Simulation summary

Q: What does HSE06 + SOC give for the junction between MgS<sub>0.5</sub>Se<sub>0.25</sub>Te<sub>0.25</sub> and InP, strained to InP (110) (remark: this method failed a lab check: barrier for electrons)?
A: The conduction band discontinuity ΔE<sub>c</sub> (positive if higher in InP) is -0.865 eV.

Task: estimate the HSE06 + SOC result for In0.125Al0.8125Ga0.0625N/GaN on In0.125Ga0.875N(0001).
Answer: conduction band discontinuity ΔE<sub>c</sub> (positive if higher in GaN) -0.609 eV, theoretical energy gap of In<sub>0.125</sub>Al<sub>0.8125</sub>Ga<sub>0.0625</sub>N 4.03 eV and theoretical energy gap of GaN 3.04 eV